Calculated properties

Formula; Symmetry; Theory; Enthalpy of formation [eV/atom]
Rb2CuBi; Cmcm; HSE06; -0.30
rhombohedral BaAlGaB2O7; No. 146; PBEsol; -2.62